First-principles data

ScGaN2 in C2/m, (010) surface plane, 7.7 Å thick film
functional: HSE12s
remark: doubtful: the cell's symmetry or starting geometry may have kept it from a lower structure
calculated minimum direct band gap: 1.416 eV

Ti5Si3 in P63/mcm, Cd(Ti) (15-fold site), 1-in-20 replacement
functional: MACE-MPA-0 (machine-learned potential)
ΔE_sub: 1.79 eV

Sr3Rh4Bi4 in I-42m, Cu(Rh), 1-in-12 replacement
functional: PET-OMat-S (machine-learned potential)
ΔE_sub: 0.47 eV

Pt2GeSi in P21/m
functional: PBEsol
DOS within ~0.4 eV of EF: 0.264 states/eV per atom

LaHg2, (11-20) film, about 8 Å thick, with Cd for the outermost Hg
functional: PBEsol
DOS within ~0.2 eV of EF: 0.938 states/eV per atom

PtZn5Co3 in Imm2
functional: r²SCAN
remark: doubtful: it includes the strain energy of another functional's geometry
ΔE_mix vs. I4/mmm PtZn8 and I4/mmm PtCo8: 50.27 meV atom⁻¹

BaCu2P4 in Fddd, O(P), 1-in-24 replacement
functional: r²SCAN
ΔE_sub: -1.43 eV

Zr2WVC4, (11-20) film, thickness ~8 Å, Ta replacing the outermost Zr atoms
functional: optB88-vdW
remark: doubtful: the cells may differ in a second way, such as a distortion that only some of them made, so their differences needn't come from the stated change
work function φ: 4.42 eV

CaRu6P4 in P-6m2, neutral P vacancy (6-fold site), 33-atom cell
functional: r²SCAN
DOS within ~0.4 eV of EF: 0.662 states/eV per atom

ScAu, (110) film, about 14 Å thick, with Mn for the outermost Sc
functional: r²SCAN
DOS within ~0.2 eV of EF: 0.515 states/eV per atom
spin polarisation near the Fermi level: -4.17 %
maximum site-projected spin moment: 4.350 μ_B

NbPO5 in P4/nmm, Ta(Nb), 1-in-4 replacement
functional: HSE06
remark: doubtful: it includes the strain energy of another functional's geometry
ΔE_sub: -0.47 eV

LiScSi2O6 in C2/c, (001) surface plane, 7.5 Å thick film
functional: r2SCAN+D3(BJ)
calculated electronic band gap: 2.75 eV

CsHf2Br9 in P2/c
functional: r2SCAN0
calculated largest energy gap near the Fermi level: 5.253 eV
calculated highest occupied to lowest unoccupied eigenvalue gap: 5.253 eV

Ba2MgAl2As4 in C2/m, (010) surface, 8.1 Å film
functional: r²SCAN
specific surface energy: 0.86 J/m^2

SrSnS3 in R-3
functional: r2SCAN+rVV10
mean atomic volume: 25.7 Å³/atom

rock-salt SrS in Fm-3m, (110) surface plane, 4.2 Å thick film
functional: MS2
ionization energy: 4.75 eV

InGaAl3P5 in Cm, Ga(Al)^0 (site 1 of 3), 30-atom host supercell, chemical potentials taken from the elemental phases
functional: PET-OMat-S (machine-learned potential)
formation energy: 0.44 eV

BiInSb2Te6, As(Te) (next to 1 In and 2 Sb) in a sheet, 1-in-12 replacement
functional: MS2
remark: doubtful
work function φ: 5.19 eV

CaOCl in C2/m, sheet, 1-layer slab
functional: vdW-DF-C09
E_form: -2.50 eV atom⁻¹

Sc4Au2CuGa in R-3m
functional: r²SCAN
unit cell dimension a: 4.729 Å
unit-cell parameter c: 23.18 Å

MgTi2C in P63/mmc
functional: PET-OMAD-S (machine-learned potential)
Hill-averaged shear modulus GH: 57.61 GPa
Young's modulus (Voigt–Reuss–Hill average): 142.5 GPa
C11: 227.4 GPa
C12: 60.83 GPa
C13: 29.58 GPa
C33: 145.9 GPa

Ti3Cu2O in P4132, (001) surface plane, 8.3 Å thick film
functional: BEEF-vdW
work function φ: 3.99 eV

Ge3Sb2Se3Te3 in P1, V(Te)^0 (next to 6 Sb), 33-atom host supercell, chemical potentials taken from the elemental phases
functional: MACE-MPA-0 (machine-learned potential)
remark: doubtful: it includes the strain energy of another functional's geometry
formation energy: 1.38 eV

Fe2GeSi in P4/mmm
functional: r²SCAN
remark: doubtful: the average over energy may be far from the value at the Fermi level itself, and can even change the other way
DOS within ~0.4 eV of EF: 0.369 states/eV per atom

Zr3Nb2Ge3 in P63/mcm, V(Nb)^0, 32-atom host supercell, chemical potentials taken from the elemental phases
functional: HSE06
remark: doubtful: it includes the strain energy of another functional's geometry
formation energy: 2.45 eV

Cs2NiCl5 in I4mm, V(Cl)^0 (site 2 of 2), 32-atom host supercell
functional: PBEsol
calculated largest energy gap near the Fermi level: 0.432 eV
calculated highest occupied to lowest unoccupied eigenvalue gap: 0.000 eV

LaYCu2 in Fm-3m
functional: PBEsol
remark: without LO-TO splitting
highest phonon wavenumber at q = 0 (without LO–TO splitting): 131 cm^-1

ZrSiTe in P4/nmm, sheet, 1-layer slab
functional: rev-vdW-DF2
work function φ: 4.94 eV

B2NP in Pmn21, (100) surface, 7.2 Å film
functional: r²SCAN
calculated electronic band gap: 1.94 eV

VCr in Imma, (110) surface, 4.7 Å film
functional: r²SCAN
DOS within ~0.2 eV of EF: 1.074 states/eV per atom

V2TiMoO8 in Immm
functional: HSE06
net spin moment: 0.33 μB/atom

CaPd4Al6 in P-6m2, Pt substituting for Pd (9-fold site), 1 in 12
functional: PBEsol
DOS within ~0.4 eV of EF: 0.356 states/eV per atom